Simulation summary

YNi4InAl2 in C2/m was studied in PET-OMat-S (machine-learned potential), where its volume per atom equals 15.8 Å3/atom.
a (110)-oriented tetragonal Sc2IrAl surface in P4/mmm (4.7 Å slab) was studied in r²SCAN+rVV10, where its electronic density of states near the Fermi level (within about 0.2 eV) equals 0.844 states/eV per atom.
Ni_i^0 in monoclinic TiMoNi4Si9 in Cm (45-atom supercell) was studied in DFT (r2SCAN), where its electronic density of states near the Fermi level (within about 0.4 eV) equals 0.339 states/eV per atom.
Mn_Fe in cubic Ba2FeTaO6 in Fm-3m (1 of 4 replaced) was studied in DFT-PBEsol (remark: not the ground state; doubtful: the moment doesn't fit the electron count, so bands are partly filled on this k-mesh), where its computed HOMO-LUMO energy gap ΔEHL equals 0.000 eV.
Within PET-MAD-S 1.6 (machine-learned potential), Y_Pd^0 (4-fold site) in hexagonal YPd6Ga4 in P-6m2 (33-atom supercell, referenced to the pure elements) is found to have a defect formation enthalpy ΔHf of 1.72 eV.
Ge_Zn in kesterite-type Cu2ZnSnS4 (1 of 4 replaced) was studied in DFT (r2SCAN), where its ΔE_sub equals 2.57 eV.
P_S (site 5 of 8) in trigonal Mg3Zn5S8 in P3m1 (1 of 24 replaced) was studied in DFT (LDA), where its computed maximum bandgap in the neighbourhood of the Fermi energy equals 1.863 eV and its computed HOMO-LUMO energy gap ΔEHL equals 0.000 eV.
Within DFT (r2SCAN), v_Au^0 in trigonal Mg4Au2Ag3 in P-3m1 (36-atom supercell) is found to have a largest displacement of a host atom of 0.349 Å.
Within DFT (LDA), P substituting for C (site 3 of 5) in TiSi4C5 in Cm (6.67% P) (remark: doubtful) is found to have a M_tot per cell of 0.162 μB and a largest atomic spin magnetic moment of 0.027 μB.
a (010)-oriented triclinic RbSbF3Br surface in P-1 (13.6 Å slab) was studied in hybrid DFT (HSE06), where its ionization potential (IP) equals 6.58 eV.
Sb_P in trigonal SrBPO5 in P3_1 (1 of 9 replaced) was studied in MS0, where its computed maximum bandgap in the neighbourhood of the Fermi energy equals 3.954 eV and its computed HOMO-LUMO energy gap ΔEHL equals 3.954 eV.
Within rVV10, Hf3ZrCl8 in Cm (remark: doubtful) is found to have an electron band mass of 0.60 m0.